Computed values

monoclinic Ba3Zn2NiO6 (space group C2) by DFT-PBEsol => volume 16 Å³ per atom
orthorhombic Zr3CoSi2 (space group Pnma) by DFT-PBEsol => volume 17 Å³ per atom
cubic Co6BSn2 (space group Fm-3m) by DFT-PBEsol => volume 11 Å³ per atom
hexagonal BaTiBi3 (space group P6_3/mmc) by PET-OMAD-S (machine-learned potential) => volume 30 Å³ per atom
tetragonal MoPtNi2 (space group I-4m2) by r²SCAN+rVV10 => volume 13 Å³ per atom
trigonal MgAu2AgAl2 (space group P-3m1) by DFT-PBEsol => volume 17 Å³ per atom
tetragonal MgZrSn (space group P4/nmm) by DFT-r2SCAN => volume 22 Å³ per atom
orthorhombic Zr2AuB2 (space group Cmmm) by DFT-PBEsol => volume 14 Å³ per atom